Computed values

Y-doped polar orthorhombic Hf₀.₅Zr₀.₅O₂ (Pca2₁) with Y on 6.25% of cation sites and charge-compensating vacancies on 1.56% of O sites, film orientation (001), biaxial strain -2%, one Hf₁₅Zr₁₅Y₂O₆₃ SQS, switching path: uniform, via tetragonal | HSE06 on r²SCAN+rVV10 geometries (remark: not checked against measurements) | ferroelectric switching energy barrier: 41.6 meV per formula unit
nitrogen-doped polar orthorhombic ZrO₂ (space group Pca2_1), N on 3.12% of anion sites, compensating V_O on 1.56% of O sites, crossing pathway (O through the cation planes, via Pbcm), uniform ferroelectric switching in a Zr₃₂O₆₁N₂ supercell at zero stress | r2SCAN (remark: not checked against measurements) | ferroelectric switching energy barrier: 156.1 meV per formula unit | ΔE between final and initial polarization states, E_final − E_initial, with dopants kept on their original sites: 18.2 meV per formula unit | P_sp (half the switching charge along c): 67.6 μC/cm2
wurtzite ZnO with Sr on 16.7% of the cation sites, stress-free, one quasi-random Zn40Sr8O48 cell, uniform polarization reversal through the layered hexagonal structure | LDA (remark: not checked against measurements) | ferroelectric switching energy barrier: 137.1 meV per formula unit | ΔE between final and initial polarization states, E_final − E_initial, with dopants kept on their original sites: 6.3 meV per formula unit | P_sp (half the switching charge along c): 78.3 μC/cm2
polar orthorhombic (Pca21) ZrO2 with Ge on 6.25% of the cation sites, (001) film at +1% biaxial strain, one quasi-random Zr30Ge2O64 cell, lowest unconstrained path found for polarization reversal in 32 formula units | HSE06 on r²SCAN+rVV10 geometries (remark: not checked against measurements) | ferroelectric switching energy barrier: 4.6 meV per formula unit
polar o-phase of ZrO₂ (Pca2_1) with Si substituting 3.12% of the cations and 1.56% of the O sites left vacant without charge compensation, zero external stress, single Zr₃₁SiO₆₃ SQS cell, concerted ferroelectric switching via tetragonal geometry | HSE06 on r²SCAN+rVV10 geometries (remark: not checked against measurements) | ferroelectric switching energy barrier: 19.2 meV per formula unit
polar orthorhombic (Pca21) Hf0.5Zr0.5O2 with Al on 3.12% of the cation sites and F on 1.56% of the anion sites, stress-free, one quasi-random Zr16Hf15AlO63F cell, lowest unconstrained path found for polarization reversal in 32 formula units | HSE06 on r²SCAN+rVV10 geometries (remark: not checked against measurements) | ferroelectric switching energy barrier: 44.5 meV per formula unit
layered Y-doped Pca2₁ HfO₂, Y on 6.25% of cation sites filling adjacent cation planes ⊥ b in turn, with compensating vacancies on 1.56% of O sites, σ = 0, Hf₃₀Y₂O₆₃ cell, uniform +P → tetragonal → −P switching | r2SCAN (remark: not checked against measurements) | ferroelectric switching energy barrier: 63.8 meV per formula unit | ΔE between final and initial polarization states, E_final − E_initial, with dopants kept on their original sites: 7.4 meV per formula unit
Ti-alloyed polar Pca2₁ Hf₀.₅Zr₀.₅O₂ with Ti on 6.25% of cation sites, zero stress, single Hf₁₅Zr₁₅Ti₂O₆₄ SQS, homogeneous polarization switching via Pbcm, O ions crossing the cation planes | r²SCAN+rVV10 (remark: not checked against measurements) | ferroelectric switching energy barrier: 135.2 meV per formula unit | ΔE between final and initial polarization states, E_final − E_initial, with dopants kept on their original sites: 0.4 meV per formula unit | P_sp (half the switching charge along c): 68.4 μC/cm2
Ge-alloyed polar Pca2₁ Hf₀.₅Zr₀.₅O₂ with Ge on 3.12% of cation sites, zero external stress, single Zr₁₆Hf₁₅GeO₆₄ SQS cell, concerted ferroelectric switching via tetragonal geometry | r2SCAN (remark: not checked against measurements) | ferroelectric switching energy barrier: 35.7 meV per formula unit | ΔE between final and initial polarization states, E_final − E_initial, with dopants kept on their original sites: -0.4 meV per formula unit | P_sp (half the switching charge along c): 47.5 μC/cm2
polar orthorhombic HfO₂ doped with 6.25% Y (cation-site basis) with both compensating (1.56%) and uncompensated (3.12%) vacancies on the O sites, fully relaxed, one Hf₃₀Y₂O₆₁ SQS, lowest unconstrained polarization switching pathway found for 32 f.u. | r²SCAN+rVV10 (remark: not checked against measurements; an electronic state is unsure; the saddle is unconfirmed; a path that begins at a vacancy wasn't tried) | ferroelectric switching energy barrier: 51.4 meV per formula unit
Mg-doped wurtzite GaN with 12.5% cation substitution and compensating N vacancies on 4.17% of N sites, stress-free, one Ga₄₂Mg₆N₄₆ SQS, homogeneous ferroelectric reversal along the path through the layered-hexagonal nonpolar reference | PBEsol (remark: not checked against measurements) | ferroelectric switching energy barrier: 341.3 meV per formula unit | ΔE between final and initial polarization states, E_final − E_initial, with dopants kept on their original sites: 7.7 meV per formula unit
Lu-doped wurtzite GaN with Lu on 16.7% of cation sites, (0001) film, in-plane biaxial strain +3%, a single quasi-random Ga₄₀Lu₈N₄₈ configuration, best (lowest) unconstrained path found for reversing P in 48 f.u. | PBEsol (remark: not checked against measurements) | ferroelectric switching energy barrier: 75.3 meV per formula unit
polar orthorhombic (Pca21) ZrO₂ with 12.5% Ce on the cation sites, the dopants filling adjacent cation planes in turn, normal to the a axis, unstressed, Zr₂₈Ce₄O₆₄ simulation cell, polarization switching of 32 f.u. along the lowest unconstrained path identified | r2SCAN (remark: not checked against measurements) | ferroelectric switching energy barrier: 22.9 meV per formula unit
polar Pca2₁ HfO₂ with cation-site Ta and anion-site N fractions of 3.12% and 1.56% respectively, zero external stress, single Hf₃₁TaO₆₃N SQS cell, concerted ferroelectric switching via tetragonal geometry | PBEsol (remark: not checked against measurements) | ferroelectric switching energy barrier: 80.8 meV per formula unit | ΔE between final and initial polarization states, E_final − E_initial, with dopants kept on their original sites: -0.5 meV per formula unit | P_sp (half the switching charge along c): 54.4 μC/cm2
yttrium- and titanium-doped Pca2_1 ZrO₂ with the two dopants on 6.25% and 3.12% of the cation sites respectively and 1.56% of the O sites vacant for charge compensation, fully relaxed, one Zr₂₉Y₂TiO₆₃ SQS, lowest unconstrained polarization switching pathway found for 32 f.u. | LDA (remark: not checked against measurements) | ferroelectric switching energy barrier: 13.0 meV per formula unit
polar orthorhombic ZrO₂ doped with 6.25% Al (cation-site basis) with both compensating (1.56%) and uncompensated (3.12%) vacancies on the O sites, zero stress, single Zr₃₀Al₂O₆₁ SQS, homogeneous polarization switching via Pbcm, O ions crossing the cation planes | HSE06 on r²SCAN+rVV10 geometries (remark: not checked against measurements) | ferroelectric switching energy barrier: 166.4 meV per formula unit
polar orthorhombic (Pca21) HfO2 with Ti on 6.25% of the cation sites, (111) film at 0% biaxial strain, one quasi-random Hf30Ti2O64 cell, uniform polarization reversal with oxygen crossing the cation planes, through Pbcm | LDA (remark: not checked against measurements) | ferroelectric switching energy barrier: 153.3 meV per formula unit | ΔE between final and initial polarization states, E_final − E_initial, with dopants kept on their original sites: 0.1 meV per formula unit | P_sp (half the switching charge along c): 67.5 μC/cm2
wurtzite Al0.67Sc0.33N with In on 4.17% of the cation sites, stress-free, one quasi-random Al30Sc16In2N48 cell, uniform polarization reversal through the layered hexagonal structure | r²SCAN+rVV10 (remark: not checked against measurements) | ferroelectric switching energy barrier: 94.4 meV per formula unit | ΔE between final and initial polarization states, E_final − E_initial, with dopants kept on their original sites: 2.8 meV per formula unit | P_sp (half the switching charge along c): 110.3 μC/cm2
Y-doped polar orthorhombic ZrO₂ (Pca2₁) with Y on 6.25% of cation sites and charge-compensating vacancies on 1.56% of O sites, film orientation (111), biaxial strain -2%, one Zr₃₀Y₂O₆₃ SQS, switching path: uniform, via tetragonal | LDA (remark: not checked against measurements) | ferroelectric switching energy barrier: 22.1 meV per formula unit | ΔE between final and initial polarization states, E_final − E_initial, with dopants kept on their original sites: 13.5 meV per formula unit | P_sp (half the switching charge along c): 51.6 μC/cm2
Mg-doped wurtzite Al₀.₆₇Sc₀.₃₃N with 6.25% cation substitution and compensating N vacancies on 2.08% of N sites, fully relaxed, one Al₂₉Sc₁₆Mg₃N₄₇ SQS, lowest unconstrained polarization switching pathway found for 48 f.u. | HSE06 on r²SCAN+rVV10 geometries (remark: not checked against measurements) | ferroelectric switching energy barrier: 59.3 meV per formula unit
polar orthorhombic (Pca21) HfO2 with La on 3.12% of the cation sites and Ta on 3.12% of the cation sites, stress-free, one quasi-random Hf30LaTaO64 cell, lowest unconstrained path found for polarization reversal in 32 formula units | HSE06 on r²SCAN+rVV10 geometries (remark: not checked against measurements) | ferroelectric switching energy barrier: 68.2 meV per formula unit
ZrO₂:(Ga,Nb) in the polar Pca2₁ phase, on 6.25% and 6.25% of cation sites respectively, unstressed, a single quasi-random Zr₂₈Ga₂Nb₂O₆₄ supercell, uniform P reversal in which polar and spacer layers trade places | r2SCAN (remark: not checked against measurements; another path to the same state is lower) | ferroelectric switching energy barrier: 44.0 meV per formula unit
polar orthorhombic (Pca21) ZrO2 with Sr on 6.25% of the cation sites and compensating vacancies on 3.12% of the O sites, stress-free, one quasi-random Zr30Sr2O62 cell, lowest unconstrained path found for polarization reversal in 32 formula units | r2SCAN (remark: not checked against measurements) | ferroelectric switching energy barrier: 27.2 meV per formula unit
polar orthorhombic (Pca21) Hf0.5Zr0.5O2 with Ge on 6.25% of the cation sites, (001) film at 0% biaxial strain, one quasi-random Hf15Zr15Ge2O64 cell, uniform polarization reversal through the tetragonal structure | PBEsol (remark: not checked against measurements; the tetragonal structure is distorted) | ferroelectric switching energy barrier: 35.5 meV per formula unit | ΔE between final and initial polarization states, E_final − E_initial, with dopants kept on their original sites: 8.8 meV per formula unit | P_sp (half the switching charge along c): 46.0 μC/cm2
polar Pca2₁ HfO₂ with cation-site La and anion-site F fractions of 12.5% and 6.25% respectively, unstressed, a single quasi-random Hf₂₈La₄O₆₀F₄ supercell, uniform P reversal in which polar and spacer layers trade places | PBEsol (remark: not checked against measurements; another path to the same state is lower) | ferroelectric switching energy barrier: 89.5 meV per formula unit
Gd-doped wurtzite AlN with Gd on 4.17% of cation sites, fully relaxed, one Al₄₆Gd₂N₄₈ SQS, lowest unconstrained polarization switching pathway found for 48 f.u. | r²SCAN+rVV10 (remark: not checked against measurements) | ferroelectric switching energy barrier: 83.1 meV per formula unit
B-doped wurtzite Al₀.₇₅Sc₀.₂₅N with B on 8.33% of cation sites, (0001) film, in-plane biaxial strain +2%, a single quasi-random Al₃₂Sc₁₂B₄N₄₈ configuration, best (lowest) unconstrained path found for reversing P in 48 f.u. | PBEsol (remark: not checked against measurements) | ferroelectric switching energy barrier: 44.0 meV per formula unit
Sr-doped polar orthorhombic ZrO₂ (Pca2₁) with Sr on 3.12% of cation sites and charge-compensating vacancies on 1.56% of O sites, (111) film, +1% biaxial strain, Zr₃₁SrO₆₃ SQS cell, homogeneous polarization switching with polar and spacer layers interchanged | PBEsol (remark: not checked against measurements) | ferroelectric switching energy barrier: 39.2 meV per formula unit | ΔE between final and initial polarization states, E_final − E_initial, with dopants kept on their original sites: 16.3 meV per formula unit | P_sp (half the switching charge along c): 47.6 μC/cm2
Gd-doped polar orthorhombic ZrO₂ (Pca2₁) with Gd on 6.25% of cation sites and charge-compensating vacancies on 1.56% of O sites, fully relaxed, one Zr₃₀Gd₂O₆₃ SQS, lowest unconstrained polarization switching pathway found for 32 f.u. | r²SCAN+rVV10 (remark: not checked against measurements) | ferroelectric switching energy barrier: 15.8 meV per formula unit
La-doped wurtzite Ga₀.₇₅Sc₀.₂₅N with La on 12.5% of cation sites, stress-free, one Ga₃₀Sc₁₂La₆N₄₈ SQS, homogeneous ferroelectric reversal along the path through the layered-hexagonal nonpolar reference | LDA (remark: not checked against measurements) | ferroelectric switching energy barrier: 210.1 meV per formula unit | ΔE between final and initial polarization states, E_final − E_initial, with dopants kept on their original sites: 5.8 meV per formula unit | P_sp (half the switching charge along c): 109.9 μC/cm2
La-doped wurtzite AlN with La on 8.33% of cation sites, (0001)-oriented film at -2% epitaxial strain, biaxial, one Al₄₄La₄N₄₈ special quasirandom structure, uniform switching through the hexagonal layered (h-BN-type) phase | LDA (remark: not checked against measurements) | ferroelectric switching energy barrier: 542.5 meV per formula unit | ΔE between final and initial polarization states, E_final − E_initial, with dopants kept on their original sites: 0.6 meV per formula unit | P_sp (half the switching charge along c): 138.4 μC/cm2
polar orthorhombic (Pca21) ZrO2, (001) film at -3% biaxial strain, uniform polarization reversal with the polar and spacer layers swapping roles | RPA@r²SCAN on r²SCAN+rVV10 geometries (remark: not checked against measurements) | ferroelectric switching energy barrier: 48.0 meV per formula unit